DFT results

Formula & Space group & Case & Theory & Result \\
\hline
TiMo$_2$SnSe$_8$ & C2/m, no. 12 & -3% [001] uniaxial strain & r2SCAN+SOC & density of states within about 0.4 eV of the Fermi level 0.476 states/eV per atom \\
Pd5AuSn2 & Amm2 & at 8 GPa & PBEsol & density of states within about 0.2 eV of the Fermi level 0.350 states/eV per atom \\